DFT results

crystal  symmetry  case  theory  formation energy [eV/atom]
Na2CaAl2Si2B12  I4/mmm  ISPIN = 1  r²SCAN  -0.3
KBa3Nd2Zn12  Imm2  -  r²SCAN  -0.2